Computed values

| Crystal | System | Method | Remark | IR band intensity per simulation cell (sum over both field directions parallel to the surface) [km/mol] |
|---|---|---|---|---|
| Q³ α-cristobalite SiO2(101) surface (4.9 SiOH nm⁻²) | band of the torsion of OH bonded to Si (mixed with the C-C stretch of CH3 bonded to C; one mode per cell) at the reacting site after the step O-HfCl3* + tBuOH → O-HfCl2(OtBu)* + HCl (earlier: HfCl4 binds at O-H and loses Cl as HCl), 1.6 nm² supercell | GGA-PBEsol | not checked against measurements; the product may have lower forms; rough, from few k-points | 6.3 |